Computed values

Formula & Case & Theory & Remark & Result \\
\hline
the gas-phase protolysis SiF4 + CH3CH(CH3)OH → SiF3OCH(CH3)2 + HF & - & CCSD(T)//ωB97X-D3(BJ) & - & enthalpy of reaction at 298 K 26.7 kJ mol⁻¹ \\
monoclinic HfO2 (-111) surface after fluorination (18.3 × 10¹⁴ F atoms/cm²) & C atom (in CH3Al; bonded to 3 H and Al) of reacted AlHMe2 (split into CH3Al (on F) and CH4 (with no bond to the surface)), areal coverage of 0.76 per square nanometer & r2SCAN ΔSCF on r2SCAN+rVV10 geometries & its lab check passed, but had no case like this; the surface is metastable, as it has a lower form; other products may be lower & C 1s core-level binding energy (CLBE, from the surface's pre-adsorption vacuum level, aligned to one measured peak) 290.76 eV \\
reactant complex of the gas-phase ligand exchange Ti(N(CH3)2)3Cp + AlH3 → TiH(N(CH3)2)3 + AlH2Cp & singlet state & ωB97X-D3(BJ) & - & aluminum–carbon distance for the bond that the reaction forms 3.73 Å; Mayer bond index of the Al-C bond that the reaction creates 0.00 \\
substitutional N on the O site near the interface of Al2O3 on Al0.25Ga0.75N(0001) & amorphous Al2O3 side of interface 1, 1.0 Å in, Al0.25Ga0.75N Ga face (0001), bonded to 2 Al + 1 Ga & TASK & one site in one model; one charge is only metastable; the glass itself may hold the carrier; not converged with the cell's size; the same calculation in HSE06 missed its lab check & defect transition level (+1/0) above E_V of Al0.25Ga0.75N -0.13 eV \\
amorphous SiO2 between TiN(001) electrodes with 1.7 more O per nm² & N on O's site (1.9 Å into the amorphous SiO2 from the electrode's outer plane; nearest its centre are N at 0.0 Å, Si at 1.6 Å and Si at 1.7 Å) in a stack & PBEsol on r2SCAN geometries & atoms' shifts narrowly missed their lab check; one small model of the interface & defect-induced chemical shift of the oxygen 1s binding energy (initial state, one atom, lower-valued of 2 environments at 2.8 Å from the defect centre) -0.36 eV; defect-induced O 1s core-level binding energy shift (initial-state approximation, single atom at 2.8 Å from the defect centre, higher-valued of 2 groups there) -0.27 eV; defect-induced initial-state N 1s core-level shift for one atom 2.8 Å from the defect center -0.09 eV; initial-state contribution to the defect-induced O 1s binding-energy shift ΔE_B, averaged over 2 atoms at a distance of 3.0 Å from the defect center -0.18 eV; initial-state contribution to the defect-induced N 1s binding-energy shift ΔE_B, averaged over 2 atoms at a distance of 3.0 Å from the defect center -0.07 eV; defect-induced initial-state Si 2p core-level shift for one atom 3.0 Å from the defect center -0.11 eV \\
amorphous oxide of Ga and Zn in the atomic ratio 1:5 & Zn atom (bonded to 4 O; 3.95 Å from the defect) at interstitial H (charge +1; as a hydroxyl; nearest metals Zn at 2.4 Å, Zn at 2.4 Å, Zn at 2.5 Å, Zn at 2.6 Å and Zn at 2.8 Å) & HSE06 on r2SCAN geometries & such values missed their lab check; a learned potential made the glass; includes a lasting rearrangement of the glass & ⁶⁷Zn C_Q 35.5 MHz \\
fcc Al Σ9 (221)/[1-10] symmetric tilt GB with Bi substituted for Al & one Bi atom per 0.48 nm² of GB area, tension normal to the GB at 0 K, lateral lattice parameters fixed, 80-site bicrystal, minimum width 5.6 Å, GB spacing 14 Å & RPBE & not checked against measurements; a rearranged structure's, as it gave way in part first, so it may depend much on the loading steps; usually a few % past an instability & theoretical tensile strength from the maximum of the normal stress–strain curve 7.3 GPa \\
subsurface N interstitial at the Si-terminated ZrSi2(021) surface & axes c < a < b, the most weakly bound atom of an adsorbed layer of 9.8 N atoms/nm² (6 per cell), with the others left on the surface, most stable site up to 2.58 Å deep & BEEF-vdW on rescaled rev-vdW-DF2 geometries & the same calculation in rev-vdW-DF2 missed its lab check on pure metals; the layer reconstructs the surface, and other reconstructions may be lower; metastable, as a structure with one of the layer's atoms under the surface lies lower & energy with respect to surface-adsorbed N 0.21 eV \\
clean Co(0001) & ordered monolayer of the phosphonic acid C12H11O3P (R-PO(OH)2 → RPO3H* + ½ H2, R = biphenyl-4-yl) & rev-vdW-DF2 & this kind of calculation missed its lab check & surface density that minimises the energy per adsorbed molecule (3.17, 3.81 and 4.76 compared) 3.17 molecules/nm² \\
ZnF2(110) & ligand transfer F* + AlCl3 → Cl* + AlFCl2, which hands Cl to a top Zn atom (originally bonded to 5 F), in-plane supercell area: 1.65 nm2 & r2SCAN+rVV10 & not checked against measurements & energy of the lowest-energy bound state located relative to the separated reactants -3.46 eV; energy of the separated products relative to the most strongly bound state found 2.98 eV \\
vacancy-compensated Ga-doped ZnO in the layered hexagonal phase, kept flat, with 8.33% Ga and 4.17% vacancies per cation site & fully relaxed Zn42Ga4O48 supercell, one special quasi-random structure & HSE06 on r2SCAN+rVV10 geometries & not checked against measurements & ΔE_v relative to wurtzite (anion alignment) -0.29 eV; CBM relative to wurtzite CBM (aligned at the anions) 0.05 eV \\
clean AlAs(110) & neutral In atom on Al's site, 1.36 nm² cell & r2SCAN+rVV10 & - & Bader charge of In in the top atomic layer 0.77 e; q(In) from Bader partitioning, layer 2 0.80 e; Bader charge of the In atom in the third atomic layer 0.81 e; Bader charge of the In atom in the fourth atomic layer 0.84 e; Bader charge of In in the sixth atomic layer 0.84 e \\
hydroxylated α-Al2O3(0001), with 15.3 bridging OH per nm² & reaction O-H* + O-Zr(NEtMe)3* → (O)2Zr(NEtMe)2* + HNEtMe (later ligand exchange; following O-H* + Zr(NEtMe)4 → O-Zr(NEtMe)3* + HNEtMe; the grafted Zr is bonded to one O and two OH of the surface), 1.37 nm² cell & RPBE//r2SCAN+rVV10 & r2SCAN+rVV10 missed its lab check on barriers; the path ends above the lowest product, and the step's own rise may be far lower & overall ΔE‡ including the desorption step (greatest rise from any state to any that follows it) 0.13 eV \\
amorphous In-Ga-Zn-O (In:Ga:Zn = 10:1:1) & In atom (with a share of the trapped electrons; neighbours O at 2.12, 2.12 and 2.14 Å; nearest metal Ga at 2.69 Å; 2.64 Å from the defect) at interstitial H (charge -1; as a hydroxyl; nearest metals In at 2.6 Å, In at 2.6 Å, In at 2.8 Å, In at 2.9 Å and Zn at 2.9 Å) & r²SCAN & not checked against measurements; a learned potential made the glass; metals trap two of the electrons, and in HSE06 such forms are almost never as stable as charge +1; includes a lasting rearrangement of the glass; without the cell's charged background, about 0.2 eV higher per unit of positive charge; with the core hole its sign may differ & initial-state In 1s core-level shift (CLS) from the mean In binding energy in the defect-free film 0.27 eV; initial-state chemical shift of the In 1s XPS binding energy from the same atom's defect-free value 0.18 eV \\
Mg replacing Ga near the amorphous SiO2/amorphous InGaZnO4 interface (structural model 2) & 3.9 Å deep in a-InGaZnO4, measured from interface 1 & TASK & one site in one model; a metastable level in HSE06; involves a charge at which the stack's own anions bond to each other; the same calculation in HSE06 missed its lab check & (+1/0) charge transition level above the a-InGaZnO4 VBM 0.44 eV \\
the aqueous cleavage of the Sc-O bond of Sc(OH)2(H2O)-OSc(OH)2(H2O) (a cluster model of Sc2O3) by HF with H3O⁺ & 3 further explicit waters, etchant at 1 mol/L, its parts already together, a path on which the metal first binds the new group & LC-ωPBE-D3(BJ)/SMD//B3LYP-D4 & this method missed its lab check; includes the metal's uptake of water; the metal may hold too few waters; forms with a further bridge, which can be much lower, were left out & complexation free energy at 25 °C (reactant complex minus separated reactants) -160.8 kJ mol⁻¹; first transition-state free energy referenced to the reactants at infinite separation (scandium–fluorine bond formation, 25 °C) -134.2 kJ mol⁻¹; ΔG‡(TS2) with respect to the separated reactants for Sc–O bond scission at 25 °C -140.8 kJ mol⁻¹; ΔG(separated reactants → product complex) at 25 °C -177.1 kJ mol⁻¹ \\